Compound  Symmetry  Case  Functional  Remark  Defect relaxation volume in charge state +1 at EF = E_VBM [Å^3]  Relaxation volume for q = +1, EF at the CBM [Å^3]  Biaxial strain coefficient of the formation energy ((001) plane, tensile strain positive) in charge state +1, Fermi energy at the valence-band maximum [meV/%]  dE_f/dε for uniaxial stress ∥ [100] (ε > 0 in tension, q = +1, EF = E_VBM, min. over orientations) [meV/%]  Maximum strain derivative of the defect formation energy over orientations, uniaxial tension along [100], charge state +1, Fermi level at the VBM [meV/%]
4H-SiC  P63mc  As on Si's site next to O on C's site, in its lowest form at each charge  DFT-r2SCAN  not checked against measurements  4.2  4.6  -198  -129  21